DFT results

- Y$_6$O$_5$F$_8$ in C222, no. 21: r2SCAN volume per atom 13.6 Å3/atom
- Sc$_2$Pd$_{12}$Ge$_7$ in P$\bar{6}$, no. 174: r2SCAN mean Bader atomic volume of scandium 12.2 Å³, mean Bader atomic volume of palladium 17.2 Å³, mean Bader atomic volume of germanium 14.9 Å³
- FeRuTe4 in P2/m, no. 10: r2SCAN hole effective mass along b 0.35 mₑ, m$_h$ at 5° to [100] 0.47 mₑ, hole effective mass at 5 degrees from the direction perpendicular to the ab plane 0.84 mₑ
- SnSi$_2$O$_6$ in C2/c, no. 15: r2SCAN elastic constant C$_{11}$ 190 GPa, elastic constant C$_{12}$ 79.4 GPa, elastic constant C$_{13}$ 44.2 GPa, elastic constant C$_{22}$ 192 GPa, elastic constant C$_{23}$ 67.5 GPa, elastic constant C$_{33}$ 220 GPa